First-principles data

GGA-PBEsol run on GeSn2N4 [P21/m], +1.8% shear strain between [100] and [010] finished: frequency of the lowest Γ-point optical mode (negative values denote imaginary frequencies) = 61.02 cm⁻¹
GGA-PBEsol run on L12 Fe₃Ga finished: frequency of the lowest Γ-point optical mode (negative values denote imaginary frequencies) = 192.7 cm⁻¹
GGA-PBEsol run on LaAl2Ge2 [P-3m1], +1.5% biaxial strain in the (0001) plane finished: frequency of the lowest Γ-point optical mode (negative values denote imaginary frequencies) = 98.55 cm⁻¹
GGA-PBE run on Hf1 Mo1 N2 [P6̄m2, No. 187] finished: frequency of the lowest Γ-point optical mode (negative values denote imaginary frequencies) = 144.5 cm⁻¹
GFN1-xTB (tight binding) run on ordered Ge₀.₃₇₅Si₀.₆₂₅ [Cmm2, No. 35] finished: frequency of the lowest Γ-point optical mode (negative values denote imaginary frequencies) = 72.89 cm⁻¹
GGA-PBEsol run on Ag3 Sn1 [Pm3̄m, No. 221], on the lattice of Pt3Sn finished: frequency of the lowest Γ-point optical mode (negative values denote imaginary frequencies) = 125.1 cm⁻¹
GGA-PBE run on Ba1 Sn5 [P6/mmm, No. 191] finished: frequency of the lowest Γ-point optical mode (negative values denote imaginary frequencies) = 17.73 cm⁻¹
MEAM (force field) run on Fe2 Mn1 [Fmmm, No. 69] finished: frequency of the lowest Γ-point optical mode (negative values denote imaginary frequencies) = 102.1 cm⁻¹
r²SCAN run on beta-Ti₃Au finished: frequency of the lowest Γ-point optical mode (negative values denote imaginary frequencies) = 106.1 cm⁻¹
GGA-PBE run on Ge2 Pb1 Si1 [P4̄m2, No. 115] finished: frequency of the lowest Γ-point optical mode (negative values denote imaginary frequencies) = 50.01 cm⁻¹
SevenNet-0 (machine-learned potential) run on Bi2 Ge2 Te5 [Cm, No. 8] finished: frequency of the lowest Γ-point optical mode (negative values denote imaginary frequencies) = -63.49 cm⁻¹
r²SCAN run on ordered AlP₀.₂As₀.₆Sb₀.₂ [R3m, No. 160] finished: frequency of the lowest Γ-point optical mode (negative values denote imaginary frequencies) = 47.99 cm⁻¹
GGA-PBE run on MgZnSe2 [P-4m2], +1% biaxial strain in the (100) plane finished: frequency of the lowest Γ-point optical mode (negative values denote imaginary frequencies) = 70.82 cm⁻¹
PBE+D3(BJ) run on CdI2-type SiS₂ finished: frequency of the lowest Γ-point optical mode (negative values denote imaginary frequencies) = 234.9 cm⁻¹, average high-frequency dielectric constant = 7.123, polarization-averaged long-wavelength refractive index = 2.669
PET-OMat-S (machine-learned potential) run on C1 N1 Nb1 W1 [Pmm2, No. 25] finished: frequency of the lowest Γ-point optical mode (negative values denote imaginary frequencies) = 198.0 cm⁻¹
GFN1-xTB (tight binding) run on Co3PtSi4 [R3] finished: frequency of the lowest Γ-point optical mode (negative values denote imaginary frequencies) = 92.84 cm⁻¹
PBE+D4 run on beta-InSe, at 2 GPa finished: frequency of the lowest Γ-point optical mode (negative values denote imaginary frequencies) = 16.07 cm⁻¹
MACE-MPA-0 (machine-learned potential) run on Al1 K1 O4 Sn1 [P31c, No. 159] finished: frequency of the lowest Γ-point optical mode (negative values denote imaginary frequencies) = -86.91 cm⁻¹
GGA-PBEsol run on FeTeS [Pmn21], +2.25% shear strain between [001] and [100] finished: frequency of the lowest Γ-point optical mode (negative values denote imaginary frequencies) = 126.8 cm⁻¹
PET-OMat-S (machine-learned potential) run on In4Se3S [Pm-3m], -1.5% uniaxial strain along [111] finished: frequency of the lowest Γ-point optical mode (negative values denote imaginary frequencies) = 10.67 cm⁻¹
PET-OMat-S+D3(BJ) (machine-learned potential) run on Cd1 Cs1 F3 [Pm3̄m, No. 221] finished: frequency of the lowest Γ-point optical mode (negative values denote imaginary frequencies) = 78.70 cm⁻¹
MACE-MPA-0 (machine-learned potential) run on Se2 Zr1, sheet, +2.4% uniaxial strain along a shortest lattice vector, other dimensions held finished: frequency of the lowest Γ-point optical mode (negative values denote imaginary frequencies) = 110.7 cm⁻¹
non-SCC DFTB (tight binding) run on O2 Si1 [Fd3̄m, No. 227], +1% biaxial strain in the (111) plane finished: frequency of the lowest Γ-point optical mode (negative values denote imaginary frequencies) = -83.44 cm⁻¹
MACE-MPA-0 (machine-learned potential) run on Mg1 O2 Pb1, sheet finished: frequency of the lowest Γ-point optical mode (negative values denote imaginary frequencies) = 166.1 cm⁻¹
SevenNet-0 (machine-learned potential) run on Mo1 O8 V3 [Cm, No. 8] finished: frequency of the lowest Γ-point optical mode (negative values denote imaginary frequencies) = 81.73 cm⁻¹
r²SCAN run on CuAu-type In₀.₅Ga₀.₅As, +1.6% biaxial strain in the (001) plane, other dimensions held finished: frequency of the lowest Γ-point optical mode (negative values denote imaginary frequencies) = 69.15 cm⁻¹
PET-OMat-S+D3(BJ) (machine-learned potential) run on InGaSeTe [R3m] finished: frequency of the lowest Γ-point optical mode (negative values denote imaginary frequencies) = 39.07 cm⁻¹
PET-OMAD-S (machine-learned potential) run on In3Ga3P4As2 [Cm] finished: frequency of the lowest Γ-point optical mode (negative values denote imaginary frequencies) = 51.37 cm⁻¹
PET-OMAD-S (machine-learned potential) run on Ga1 N2 Y1 [P3m1, No. 156] finished: frequency of the lowest Γ-point optical mode (negative values denote imaginary frequencies) = 117.3 cm⁻¹
PET-OMAD-S (machine-learned potential) run on ordered Al₀.₂₅Ga₀.₇₅P [P4̄3m, No. 215], +3% biaxial strain in the (001) plane, other dimensions held finished: frequency of the lowest Γ-point optical mode (negative values denote imaginary frequencies) = 97.79 cm⁻¹
SevenNet-0 (machine-learned potential) run on Cr7 N8 V1 [P3m1, No. 156] (remark: doubtful) finished: frequency of the lowest Γ-point optical mode (negative values denote imaginary frequencies) = -48.92 cm⁻¹
GFN1-xTB (tight binding) run on B1 N1 [P6̄m2, No. 187] finished: frequency of the lowest Γ-point optical mode (negative values denote imaginary frequencies) = 10.58 cm⁻¹